C24H24B2O6 [P-1] was studied in r2SCAN+rVV10, where its atomic volume equals 8.8 Å³ per atom.

Within DFT (r2SCAN), Zn4IrRhGe2 [P-6m2] is found to have a bulk modulus B_0 of 145 GPa.

Within DFT (r2SCAN), SnGe4Se5 [C2/m] is found to have an average volume of tin atoms by Bader partitioning of 22.4 Å^3, an average volume of germanium atoms by Bader partitioning of 18.5 Å^3 and an average volume of selenium atoms by Bader partitioning of 27.3 Å^3.

PuNdRb2Te4 [P2/m] was studied in r2SCAN+rVV10 shifted to the HSE06 gap, where its refractive index at 589 nm for light polarized nearly perpendicular to the ab plane equals 2.44, its refractive index for 589 nm light polarised at an angle of 3° to the a-axis equals 2.80 and its refractive index n_b at 589 nm equals 2.81.

Within r2SCAN shifted to the HSE06 gap, PbTlF3 [R3c] is found to have a direct absorption onset at α = 1 μm⁻¹ of 4.93 eV, a theoretical absorption onset energy minus bandgap of 0.21 eV, a direct absorption onset at α = 10 μm⁻¹ of 5.29 eV, an absorption coefficient at 589 nm from direct transitions of 0.00 per μm and an ideal solar conversion efficiency of a 0.5 micron thick PV cell without phonon-assisted absorption of 0.0 %.

Within DFT (r2SCAN), Ni3Cu2 [R-3m] is found to have a reflectance at 450 nm of 60 %, a reflectance at 550 nm of 65 %, a reflectance at 633 nm of 68 % and a reflectance at 650 nm of 68 %.

GaRu4Ti5 [P4/mmm] was studied in DFT (r2SCAN), where its Ti 3d partial density of states at the Fermi level per eV per Ti atom equals 0.60, its Ru 4d partial density of states at the Fermi level per eV per Ru atom equals 0.14, its Ga 4s partial density of states at the Fermi level per eV per Ga atom equals 0.006 and its Ga 4p partial density of states at the Fermi level per eV per Ga atom equals 0.050.

Cd(CH4N2S)2(SCN)2 [P-1] was studied in r2SCAN+rVV10, where its EFG V_zz (Cd) equals -7.41 ×10²¹ V/m² and its asymmetry parameter of the electric field gradient at Cd equals 0.52.

RhCu2BaF8 [C2/m] was studied in r2SCAN+U, where its F 2p orbital occupancy per atom equals 5.6 and its occupied F 2p band center relative to the Fermi level equals -5.50 eV.

FeGaTeO6 [P-31c] was studied in r2SCAN+U, where its formation energy equals -1.57 eV/atom.

Within DFT (r2SCAN), TaTiGe2Sb2 [P4mm] is found to have a C11 of 216 GPa, a C12 of 79.5 GPa, a C13 of 63.6 GPa, a C33 of 250 GPa, a C44 of 84.3 GPa and a C66 of 115 GPa.

Within DFT (r2SCAN), Al3RhZr3Si2 [P-62m] is found to have an EFG V_zz (Al) of -2.02 ×10²¹ V/m², an asymmetry parameter of the electric field gradient at Al of 0.48, an Al quadrupolar coupling magnitude of 7.17 MHz, a highest NQR transition frequency for Al of 2.07 MHz, an EFG V_zz (Si) of -2.69 ×10²¹ V/m² and an asymmetry parameter of the electric field gradient at Si of 0.00.

Within DFT (r2SCAN), ZrScMn2S6 [R3] is found to have a Mn–S nearest-neighbor distance of 2.48 Å, a Zr–S nearest-neighbor distance of 2.54 Å and a Sc–S nearest-neighbor distance of 2.55 Å.

LiAc2BiO6 [P21/c] was studied in DFT (r2SCAN), where its Bi 6s orbital occupancy per atom equals 0.9, its bismuth 6s band centre (filled states only, valence band top at zero) equals -8.24 eV, its Bi 6p orbital occupancy per atom equals 1.1, its bismuth 6p band centre (filled states only, valence band top at zero) equals -3.59 eV, its Ac 6d orbital occupancy per atom equals 1.1 and its actinium 6d band centre (filled states only, valence band top at zero) equals -2.02 eV.

Within DFT (r2SCAN), Ag3PtLa4 [Pmm2] (remark: elastically unstable) is found to have a C44 of 16.1 GPa, a C55 of -2.1 GPa and a C66 of 18.8 GPa.

Al2Ag2SeS3 [C2] was studied in r2SCAN shifted to the HSE06 gap, where its direct absorption onset at α = 1 μm⁻¹ equals 3.09 eV, its theoretical absorption onset energy minus bandgap equals 0.18 eV, its direct absorption onset at α = 10 μm⁻¹ equals 4.34 eV, its absorption coefficient at 589 nm from direct transitions equals 0.00 per μm and its ideal solar conversion efficiency of a 0.5 micron thick PV cell without phonon-assisted absorption equals 4.0 %.

Within DFT (r2SCAN), Ga2Au2Sr [P4/nmm] is found to have an average volume of strontium atoms by Bader partitioning of 18.9 Å^3, an average volume of gold atoms by Bader partitioning of 27.0 Å^3 and an average volume of gallium atoms by Bader partitioning of 17.0 Å^3.

Na3CoPd3O8 [C2/m] was studied in r2SCAN+U shifted to the HSE06 gap, where its refractive index at 589 nm for light polarized nearly perpendicular to the ab plane equals 2.39, its refractive index at 589 nm in a direction 3° from the b axis equals 3.00 and its refractive index for 589 nm light polarised at an angle of 4° to the a-axis equals 3.58.

Within DFT (r2SCAN), KCdO3C3N3 [Pnma] is found to have a ΔE_hull of 63 meV per atom, a cohesive energy of 5.14 eV/atom and a density of 2.73 g/cm^3. In experiments on it, the density is 2.65 g/cm³.

LaSr2KTe4 [P2/m] was studied in r2SCAN+rVV10, where its formation energy equals -1.85 eV/atom.

Within DFT (r2SCAN), WTaB [Cmcm] is found to have an unscreened free-carrier plasma energy ħω_p of 4.68 eV, a minimum Drude plasma frequency over polarization directions of 4.51 eV, a solar absorptance α_s (opaque) of 43 %, a T_lum (film thickness 10 nm) of 21 %, a spectral width of the hyperbolic regime of 0.00 eV and a ⟨ε_2^inter⟩ (800–2500 nm) of 36.

HfBiCa2O6 [R3] was studied in hybrid DFT (HSE06), where its magnitude of the largest O magnetic moment within atomic spheres equals 0.16 Bohr magnetons and its magnitude of the largest Bi magnetic moment within atomic spheres equals 0.12 Bohr magnetons.

Within hybrid DFT (HSE06), NaH3As2O7 [C2/m] is found to have a theoretical minimum direct energy gap of 5.70 eV and a bandgap calculated with spin–orbit coupling (SOC) of 5.52 eV.

Pt2CuCa7O12 [C2] was studied in DFT (r2SCAN), where its bulk modulus B_0 equals 117 GPa.

Within DFT (r2SCAN), TlRb2SbF6 [R3] is found to have a density-of-states mass of conduction electrons of 1.8 mₑ, an effective density of states for electrons at T = 300 K of 6.1e+19 cm^-3, an energy separation to the next conduction band of 0.42 eV, a hole effective mass of 1.9 mₑ, a m_h* (DOS) of 1.8 mₑ and an effective DOS N_v (T = 300 K) of 6e+19 cm^-3.

Pd3Se2 [Cmcm] was studied in DFT (r2SCAN), where its unscreened free-carrier plasma energy ħω_p equals 4.62 eV, its minimum Drude plasma frequency over polarization directions equals 3.10 eV, its energy of the lowest-lying plasmon equals 17.33 eV, its quasi-static Q_LSPR (−ε_1/ε_2) at 633 nm equals 0.86, its solar absorptance α_s (opaque) equals 34 % and its T_lum (film thickness 10 nm) equals 37 %.

Within DFT (r2SCAN), Pd6TiTe [P4/mmm] is found to have a ħω_p of 3.56 eV, a r.m.s. Fermi speed of 3.61 ×10⁵ m/s, a figure of merit ρ_0λ of 15.7 ×10⁻¹⁶ Ω m², a smallest intraband plasma frequency of 3.29 eV, a largest principal value of ω_p of 3.68 eV and a resistivity scaling figure of merit ρλ for the best axis of 14.6 ×10⁻¹⁶ Ω m².

Mg2Ca6N [Fm-3m] was studied in DFT (r2SCAN), where its real part of the dielectric function at 633 nm equals -5.9 and its imaginary dielectric function ε_2(633 nm) equals 7.4.

Within r2SCAN+rVV10, C12H12CaN2O8 [P21/c] is found to have a mean net atomic charge of Ca from Bader analysis of 1.68 e, a mean net atomic charge of C from Bader analysis of 0.44 e, a mean net atomic charge of O from Bader analysis of -1.14 e, a mean net atomic charge of N from Bader analysis of -0.73 e and a mean net atomic charge of H from Bader analysis of 0.30 e.

Within DFT (r2SCAN), GaSr2Ge6 [C2/m] is found to have a formation energy of -0.35 eV/atom.

Within DFT (r2SCAN), ScRhAgIn [F-43m] is found to have a theoretical E_gap of 0.00 eV.

Within r2SCAN+rVV10 shifted to the HSE06 gap, C16H16NO2Ru [P-1] is found to have a direct absorption onset at α = 1 μm⁻¹ of 3.43 eV, a theoretical absorption onset energy minus bandgap of 0.01 eV, a direct absorption onset at α = 10 μm⁻¹ of 4.18 eV, an absorption coefficient at 589 nm from direct transitions of 0.00 per μm and an ideal solar conversion efficiency of a 0.5 micron thick PV cell without phonon-assisted absorption of 0.8 %.